- Pt2SnS6 in P-31m, No. 162, nanosheet, 2-layer: HSE06@PBE conduction band minimum below the vacuum level 4.4 eV
- MoCrMg2O8 in Amm2, No. 38: PBEsol mass per unit volume 3.570 g/cm³, average nearest-neighbor distance ⟨dNN⟩ 1.757 Å, a 6.349 Å, b-axis length 5.623 Å, c-axis lattice parameter 8.457 Å, average distance between Cr and its 4 nearest neighbours 1.653 Å
- TiZrSrBaO6 in F-43m, No. 216: PBEsol (remark: doubtful: the cell and its end members may not have kept one structure) energy relative to the composition-weighted average of BaSrTi2O6 and BaSrZr2O6 in their R3m forms -0.539 meV atom⁻¹
- ordered Ge0.25Si0.75 (1 1 0) in Pmma, No. 51, d_slab = 6.9 Å, hydrogen termination: HSE06@PBE theoretical direct gap Eg,dir 2.606 eV
- Al2TeSe, neutral Te vacancy in a sheet, 36-atom cell, from the pure elements: PBE (remark: doubtful: it includes the strain energy of another functional's geometry) ΔEf 1.8 eV
- ordered Ge0.5Si0.5O2 in Cmmm, No. 65: PBE formation energy per atom -2.0 eV per atom
- ordered Al4.5In1.5S7 in Pm, No. 6: optB88-vdW D(E) averaged from about 0.4 eV below to about 0.4 eV above EF 0.157 states/eV per atom
- Pb2HfTiO6 in P4mm, Al substituting for Pb, 1 in 8: optB88-vdW (remark: doubtful: the moment doesn't fit the electron count, so bands are partly filled on this k-mesh) theoretical largest gap near EF 2.416 eV, theoretical energy of the lowest unoccupied state relative to the highest occupied state 0.000 eV